Computed values

At the DFT-r2SCAN level, Ba2 C1 Cl2 N2 (C2/m) shows a mean distance d_avg of the 3 nearest atoms from the Ba site of 2.790 Å.